HSE06 on r2SCAN geometries predicts that an O atom (bonded to 2 In and 2 Ga at 1.89 to 2.21 Å) in non-crystalline In-Ga oxide of metal composition In:Ga = 1:1 (sample 3, generated by quenching, no defect introduced) (remark: such values missed their lab check; a learned potential made the glass; the sign means little, as η is near 1) has a ¹⁷O C_Q of 0.92 MHz.
HSE06 on r2SCAN geometries gives an O atom (bonded to 1 Ga and 3 Zn; 3.16 Å from the defect) at interstitial H (charge -1; as a hydroxyl; nearest metals Zn at 2.5 Å, Ga at 2.7 Å, Ga at 2.8 Å, Zn at 2.8 Å and In at 2.9 Å) in melt-quenched amorphous InGaZnO4 (quench rate 3 K/ps) (remark: such values missed their lab check; a learned potential made the glass; metals trap two of the electrons, and in HSE06 such forms are almost never as stable as charge +1) a ¹⁷O C_Q of 2.59 MHz.
LAK on r2SCAN geometries predicts that an O atom (bonded to 3 Ga; 2.89 Å from the defect) at interstitial H (charge -1; as a hydroxyl; nearest metals Ga at 2.5 Å, Ga at 2.5 Å, Ga at 2.7 Å, Ga at 3.0 Å and Ga at 3.1 Å) in non-crystalline In-Ga oxide of metal composition In:Ga = 1:5 (remark: such values missed their lab check; a learned potential made the glass; metals trap two of the electrons, and in HSE06 such forms are almost never as stable as charge +1; includes a lasting rearrangement of the glass) has a ¹⁷O C_Q of 6.26 MHz.
r2SCAN with semicore states gives an O atom (bonded to 3 In and 1 Zn at 2.02 to 2.20 Å) in amorphous In-Ga-Zn oxide (In:Ga:Zn = 4:2:3) (defect-free, quenched sample 1) (remark: such values missed their lab check; a learned potential made the glass; the sign means little, as η is near 1) a ¹⁷O C_Q of 2.87 MHz.